Calculated properties

compound; symmetry; system; theory; remark; result
GeSi2; I4_1/amd, #141; (001) biaxial strain, ε = +2.4%; PBEsol on HSE06 bands + SOC; -; "directionally averaged electron mobility at 300 K 1339 cm² V⁻¹ s⁻¹; directionally averaged electron mobility in the plane of the applied strain at T = 300 K 1941 cm² V⁻¹ s⁻¹; μe at 300 K (⊥ strained plane) 136.5 cm² V⁻¹ s⁻¹; direction-averaged hole drift mobility at 300 K 9452 cm² V⁻¹ s⁻¹; average μh in the strain plane at 300 K 8274 cm² V⁻¹ s⁻¹; μh (300 K, perpendicular to the strained plane) 11810 cm² V⁻¹ s⁻¹"
Cs4SiGeS6; Cm, #8; -; PET-MAD-S 1.6+D3(BJ) (machine-learned potential); without LO-TO splitting; highest Γ-point phonon frequency 573 cm^-1
CaCuSn; P4/nmm, #129; -; PBEsol+SOC; -; near-Fermi-level density of states (DOS, window half-width ≈ 0.2 eV) 0.494 states/eV per atom
AgGaSeTe; I2_12_12_1, #24; -; PET-OMAD-S (machine-learned potential); -; incompressibility 49 GPa
WP; I4_1md, #109; -; rSCAN; doubtful: it includes the strain energy of another functional's geometry; structural energy difference relative to the Pnma form 4.17 meV atom⁻¹
GaAsSiS; P3m1, #156; -; HSE06+D3(BJ); -; average volume per atom 21.3 Å^3/atom
Ga3AlPAs3; P3m1, #156; (0001) biaxial strain, ε = -2%; DFT (PBEsol); -; average volume per atom 21.3 Å^3/atom
kesterite AgCuZnSnSe4; -; -; DFT (r2SCAN); without LO-TO splitting; highest Γ-point phonon frequency 216 cm^-1